DFT results

Calculations on Mg30CoFeO32 (P4/mmm) with r2SCAN+U shifted to the HSE06 gap yield a direct-transition absorption onset at α = 1 × 10⁴ cm⁻¹ of 5.29 eV, a calculated excess of the optical onset over the energy gap of 2.14 eV, a direct-transition absorption onset at α = 10 × 10⁴ cm⁻¹ of 6.41 eV, an α_dir(589 nm) of 0.00 per μm and an ideal PCE at 0.5 μm absorber thickness (direct transitions only) of 0.0 %.
Calculations on LiAl(NH2)4 (lithium tetraamidoaluminate) (P21/c, #14) with r2SCAN+rVV10 shifted to the HSE06 gap yield a direct-transition absorption onset at α = 1 × 10⁴ cm⁻¹ of 5.06 eV, a calculated excess of the optical onset over the energy gap of 0.05 eV, a direct-transition absorption onset at α = 10 × 10⁴ cm⁻¹ of 6.51 eV, an α_dir(589 nm) of 0.00 per μm and an ideal PCE at 0.5 μm absorber thickness (direct transitions only) of 0.0 %.
With r2SCAN shifted to the HSE06 gap, we obtain for Gd4Hf3O12 (P-1, #2) a direct-transition absorption onset at α = 1 × 10⁴ cm⁻¹ of 6.11 eV, a calculated excess of the optical onset over the energy gap of 0.06 eV, a direct-transition absorption onset at α = 10 × 10⁴ cm⁻¹ of 6.44 eV, an α_dir(589 nm) of 0.00 per μm and an ideal PCE at 0.5 μm absorber thickness (direct transitions only) of 0.0 %.
With r2SCAN shifted to the HSE06 gap, we obtain for RbTl2TaF8 (P2/m, #10) a direct-transition absorption onset at α = 1 × 10⁴ cm⁻¹ of 4.49 eV, a calculated excess of the optical onset over the energy gap of 0.26 eV, a direct-transition absorption onset at α = 10 × 10⁴ cm⁻¹ of 5.34 eV, an α_dir(589 nm) of 0.00 per μm and an ideal PCE at 0.5 μm absorber thickness (direct transitions only) of 0.0 %.